First-principles data

free-standing rutile (P42/mnm) TiO2(110) slab with 6 cation layers, 2×1 cell, bare, La–F codoped (1 La for Ti, 1 F for O) per 38 Å² cell, dopants in the second cation layer by r²SCAN+rVV10 (remark: not checked against measurements) → solution energy (taking up hexagonal La2O3 and HF and giving off rutile TiO2 and H2O) 0.581 eV per La, doping-induced shift of the dopant-side vacuum level relative to the far-side vacuum level 0.44 eV
isolated slab with 6 metal-atom layers built from bulk P21/c Hf0.5Zr0.5O2 in the (001) orientation, Hf and Zr in alternate planes, 2×1 cell, bare, doped with 1 La for Hf and 1 interstitial H per 53 Å² cell, dopants in the outermost cation layer at the face with the lower vacuum level before doping by one-shot HSE06 on r²SCAN+rVV10 orbitals and geometries (remark: not checked against measurements) → dopant solution energy (H2O and hexagonal La2O3 consumed, monoclinic HfO2 formed) -2.141 eV per La
isolated slab with 6 metal-atom layers built from bulk P21/c HfO2 in the (-111) orientation, with 2 H2O taken up on each face, doped with 1 La for Hf and 1 interstitial H per 44 Å² cell, dopants in the outermost cation layer by r²SCAN+rVV10 (remark: not checked against measurements) → dopant solution energy (H2O and hexagonal La2O3 consumed, monoclinic HfO2 formed) -0.718 eV per La
unsupported (101) nanosheet comprising 6 cationic layers of t-ZrO2 (P42/nmc), indexed on a 3.6 × 3.6 × 5.2 Å cell, with 2 H2O taken up on each face, doped with 1 La for Zr and 1 interstitial H per 45 Å² cell, dopants in the middle layers by PBEsol on r²SCAN+rVV10 geometries (remark: not checked against measurements) → dopant solution energy (H2O and hexagonal La2O3 consumed, monoclinic ZrO2 formed) 0.078 eV per La